DFT results

[r2SCAN+rVV10] low-cristobalite SiO2(101) (single-silanol coverage: 4.9 nm⁻²), band of the rock of CH3 bonded to Si (the highest in wavenumber of 3 such; 3 modes per cell) at the reacting site before the step O-SiMe3* + BCl3 → O-BCl2* + SiMe3Cl (earlier: SiMe3(NMe2) binds at O-H and loses NMe2 as HNMe2), simulation cell of 1.6 nm²: contribution of the assigned motion to the band = 68 %
[r2SCAN+rVV10] Si3N4(0001) (β phase, clean surface), band of the rock of CH3 bonded to N (mixed with the N-C stretch of CH2 bonded to C and N; N-C stretch of CH3 bonded to N; the 2nd highest in wavenumber of 3 such; 6 modes per cell) at the reacting site after the step Hf(NEtMe)4 → Hf(NEtMe)3* + NEtMe*, simulation cell of 1.5 nm² (remark: the product may have lower forms): contribution of the assigned motion to the band = 52 %